Within r2SCAN+rVV10, K3AgBr4 in Pm-3m is found to have a net magnetization of 0.00 μ_B/atom. Within DFT (PBE), GdCrS3 in Pnma is found to have a net magnetization of 0.00 μ_B/atom. AlOCl in Pmmn was studied in DFT (PBE), where its net magnetization equals 0.00 μ_B/atom. ZrReTc in Imma was studied in DFT (r2SCAN), where its net magnetization equals 0.00 μ_B/atom. Within DFT (r2SCAN), Ho2NiAl3 in R-3m (remark: 4f moments left out) is found to have a net magnetization of 0.00 μ_B/atom. Within r2SCANh, Ba2CaMoO6 in Fm-3m is found to have a net magnetization of 0.00 μ_B/atom. Li4BrCl3 in I-42m was studied in r2SCANh, where its net magnetization equals 0.00 μ_B/atom. Within DFT (r2SCAN), tribasic sodium phosphate in Pmn21 is found to have a net magnetization of 0.00 μ_B/atom. Within DFT (r2SCAN), TiTaB6 in Cm is found to have a net magnetization of 0.00 μ_B/atom. Pa2Ti in R-3m was studied in optB86b-vdW, where its net magnetization equals 0.00 μ_B/atom. YGeAs in P3m1 was studied in DFT (r2SCAN), where its net magnetization equals 0.00 μ_B/atom. Within DFT (r2SCAN), Ca3MgB16O28 in Pm is found to have a net magnetization of 0.00 μ_B/atom. Within DFT (r2SCAN), CaZn5 in P6/mmm is found to have a net magnetization of 0.00 μ_B/atom. Within HSEsol, NaLi2GaP2 in I-42d is found to have a net magnetization of 0.00 μ_B/atom. lithium oxalate in P21/c was studied in hybrid DFT (HSE06), where its net magnetization equals 0.00 μ_B/atom. Ba2CoN2 in I4/mmm was studied in DFT (PBE), where its net magnetization equals 0.00 μ_B/atom. Within r2SCAN+rVV10, Cs2Ca2BrCl5 in P4/m is found to have a net magnetization of 0.00 μ_B/atom. Within PBE0, Hg3ZrF10 in Cmcm is found to have a net magnetization of 0.00 μ_B/atom. Within r2SCAN+D4, P2H3Br3 in P-1 is found to have a net magnetization of 0.00 μ_B/atom. GdScB4 in P6/mmm was studied in DFT (r2SCAN), where its net magnetization equals 1.23 μ_B/atom. Within r2SCAN+rVV10, AgY2CuTe4 in P3m1 is found to have a net magnetization of 0.00 μ_B/atom. Within r2SCAN+rVV10, AgGaP2S6 in P2/c is found to have a net magnetization of 0.00 μ_B/atom. barium zincate in P3121 was studied in r2SCANh, where its net magnetization equals 0.00 μ_B/atom. Within r2SCAN+U, Mn3WO6 in R-3 is found to have a net magnetization of 0.00 μ_B/atom. LiMn4AsTe3 in Pmmn was studied in r2SCAN+rVV10, where its net magnetization equals 0.00 μ_B/atom. Within r2SCAN+U, iron(III) chloride in Fddd is found to have a net magnetization of 1.25 μ_B/atom. Within DFT (r2SCAN), UNpF9 in P422 is found to have a net magnetization of 0.36 μ_B/atom. Within DFT (PBE), Ta8W2Al5 in Cmmm is found to have a net magnetization of 0.00 μ_B/atom. Within DFT (r2SCAN), Li2AuF5 in P-1 is found to have a net magnetization of 0.00 μ_B/atom. Within r2SCAN+U, SrCoCl4 in I41/a is found to have a net magnetization of 0.00 μ_B/atom. Within DFT (PBE), CsNdZnSe3 in Cmcm (remark: 4f moments left out) is found to have a net magnetization of 0.00 μ_B/atom. Nb3IrB3 in Cmcm was studied in DFT (PBE), where its net magnetization equals 0.00 μ_B/atom.